Computed values

Crystal, Symmetry, Method, Remark, Bulk elastic modulus [GPa]
Ba2Sr4Se3Te3, C2/m, PBEsol, -, 38
Ti2AgCuAl2, P-6m2, EAM (force field), doubtful: it relaxed to a cell whose proportions differ from the given one's by over 8%, 87
CdSnAsSb, I2_12_12_1, PBEsol, -, 48
LiAgAlGaS4, I-4, PET-OMat-S (machine-learned potential), -, 54
LaSr2Ca3, P4/mmm, PET-MAD-S 1.6 (machine-learned potential), -, 14
TiFe4Au, F-43m, PBEsol, doubtful, 197
Re6AlGe, Pm-3, HISS, -, 345
Nb2Ru4Mo3, P-3m1, PBEsol, -, 253
ScHfRhZn, P4mm, PBEsol, -, 121
Cd3BeS3Te, R3m, PET-OMAD-S (machine-learned potential), -, 59
Ti4ZnInC2, P-6m2, PBEsol, -, 135
K2AuLiS2, C2/m, SevenNet-l3i5 (machine-learned potential), -, 14
lanthanum lutetium oxide (LaLuO3), P-6m2, SevenNet-l3i5 (machine-learned potential), -, 102
Mg2Hf4CN, P-3m1, MACE-MPA-0 (machine-learned potential), -, 88
Mg2ZnHg3Se3Te3, Cm, PET-MAD-S 1.6 (machine-learned potential), -, 43
Ca2Zn3SSe4, R3m, SevenNet-0 (machine-learned potential), -, 45
MgZn4Se5, R3m, PBEsol, -, 61
MgCdSSe, P4/mmm, HSE06, -, 74
Cu2Ga2TeSe3, C2, r2SCAN, -, 63
ZnPtSn, F-43m, LDA, -, 132
Li2BaCaP2, P-3m1, PBEsol, -, 48
VMo5Ni2, P-4m2, PET-OMat-S (machine-learned potential), -, 227
Mo2W7, P-3m1, MACE-MPA-0 (machine-learned potential), -, 353
SrCa3Cu2, P4mm, PBEsol, -, 27